Simulation summary

formula	symmetry	method	near-Fermi-level density of states (DOS, window half-width ≈ 0.2 eV) [states/eV per atom]
Hf₃Au₅ intermetallic	P4/mmm	BEEF-vdW	0.602